Simulation summary

vacuum-separated ZrO2 (101) slab containing 8 cation planes and constructed from the non-centrosymmetric orthorhombic structure (space group Pca2_1), polar axis c, 1×2 cell, with 1 × (OH⁻ added on the positive face and H⁺ added on the negative face) per 74 Å² cell / r²SCAN+rVV10 (remark: not checked against measurements) / mean nearest-neighbor cation–anion distance in cation layer 1 from the polarization's positive face 2.079 Å / mean nearest-neighbor cation–anion distance in cation layer 2 from the polarization's positive face 2.141 Å / mean nearest-neighbor cation–anion distance in cation layer 3 from the polarization's positive face 2.146 Å / mean nearest-neighbor cation–anion distance in cation layer 4 from the polarization's positive face 2.144 Å / mean nearest-neighbor cation–anion distance in cation layer 5 from the polarization's positive face 2.144 Å / mean nearest-neighbor cation–anion distance in cation layer 6 from the polarization's positive face 2.147 Å
isolated slab with 6 metal-atom layers built from bulk antipolar Pbca HfO2 in the (100) orientation, indexed on a 10.0 × 5.2 × 5.0 Å cell, with 1 H2O taken up on each face per 26 Å² cell / r²SCAN+rVV10 (remark: not checked against measurements) / mean metal–ligand bond distance ⟨d⟩ in metal layer 1 numbered from the surface and averaged over the two faces 2.096 Å / mean metal–ligand bond distance ⟨d⟩ in metal layer 2 numbered from the surface and averaged over the two faces 2.131 Å / mean metal–ligand bond distance ⟨d⟩ in metal layer 3 numbered from the surface and averaged over the two faces 2.134 Å
vacuum-separated Hf0.5Zr0.5O2 (111) slab containing 2 cation planes and constructed from the non-centrosymmetric orthorhombic structure (space group Pca2_1), polar axis c, Hf and Zr in alternate planes, with 4 H2O taken up on each face per 45 Å² cell / r²SCAN+rVV10 (remark: not checked against measurements) / mean nearest-neighbor cation–anion distance in cation layer 1 from the polarization's positive face 2.123 Å / mean nearest-neighbor cation–anion distance in cation layer 2 from the polarization's positive face 2.132 Å